When hexagonal K₂CdZnP₂ in P-6m2 is calculated with the study of doping limits (r2SCAN, against HSE06's band edges), the p-type doping limit above the valence-band top is -0.84 eV and the n-type doping limit below the conduction-band bottom is -0.27 eV.